Calculated properties

PtF<sub>6</sub> + (CH<sub>3</sub>)<sub>3</sub>CNH<sub>2</sub> → Pt((CH<sub>3</sub>)<sub>3</sub>CNH)F<sub>5</sub> + HF (protonolysis, gas phase); transition-state theory with Eckart tunneling on r2SCAN-D4//ωB97X-D3(BJ) (remark: the same calculation in ωB97M-V missed its lab check on rates; in ωB97M-V at 300 °C it's limited by collisions, so only an upper bound; overstated, as the saddle lies below the reactants; strong spin-orbit coupling is left out); log10 of the bimolecular rate constant in cm³/(molecule·s) at 100 °C (high-pressure limit): -9.5; log10 of the bimolecular rate constant in cm³/(molecule·s) at 200 °C (high-pressure limit): -9.5; log10 of the bimolecular rate constant in cm³/(molecule·s) at 300 °C (high-pressure limit): -9.7; log10 of the bimolecular rate constant in cm³/(molecule·s) at 400 °C (high-pressure limit): -10.0
near-interface H_i at the GaN(1-100)/Si<sub>3</sub>N<sub>4</sub> interface, 2.2 Å into the GaN from interface 2, bonded to 1 N at charge +1, bonded to 3 Ga at charge -1, Fermi level at the VBM of GaN, against H2 molecules; HSE06 (remark: one site in one model; not checked against measurements); formation energy (q = -1): 4.75 eV